diffusion of the Ru vacancy along the coincidence interface of RuAl(110) with Ti-terminated TiN(111), surface cell ratio 13:21, misorientation 11.3°, ε1 = 1.7% and ε2 = -1.2% in TiN by GGA-PBEsol (remark: the same calculation in r2SCAN missed its lab check; an idealized interface) -> segregation energy from the same defect in bulk RuAl (negative if bound) -0.38 eV